Crystal  System  Theory  Remark  Stable charge q between the valence and conduction band edges of a-InGa<sub>3</sub>Zn<sub>2</sub>O<sub>8</sub> [e]
near-interface oxygen vacancy in a-HfO<sub>2</sub>/a-InGa<sub>3</sub>Zn<sub>2</sub>O<sub>8</sub>  in the amorphous InGa<sub>3</sub>Zn<sub>2</sub>O<sub>8</sub>, 1.4 Å away from interface 1  r2SCAN  one site in one model; shallow levels aren't counted; includes a wider rearrangement of the stack; a lower structure may be missing  2
Ga-site Al near the a-Al<sub>2</sub>O<sub>3</sub>/a-InGa<sub>3</sub>Zn<sub>2</sub>O<sub>8</sub> interface  in the amorphous InGa<sub>3</sub>Zn<sub>2</sub>O<sub>8</sub>, 0.3 Å away from interface 1  r2SCAN  one site in one model; shallow levels aren't counted  0.00